When the indium-manganese pair (InGa–MnGa) in GaN (gallium nitride) (charge +1, spin 3/2, about C1 symmetry, nucleus: Ga with 4 N at 1.93 to 2.00 Å, 3.15 Å from the atom with the most spin) is calculated with HSE06 (remark: the isotropic part lacks core polarization), the isotropic ⁶⁹Ga hyperfine coupling a is 20.0 MHz and the axial ⁶⁹Ga hyperfine coupling b (A∥ = a + 2b) is 0.98 MHz.
When Ca on Ga's site next to interstitial Li in β-Ga2O3 [C2/m] (charge +1, spin 1/2, on the Ga site with 6 O at a mean 2.00 Å, about C1 symmetry, nucleus: Ga with 6 O at 1.94 to 2.07 Å, 2.07 Å from the atom with the most spin) is calculated with HSE06 (remark: the isotropic part lacks core polarization), the isotropic ⁶⁹Ga hyperfine coupling a is -43.6 MHz and the axial ⁶⁹Ga hyperfine coupling b (A∥ = a + 2b) is -0.49 MHz.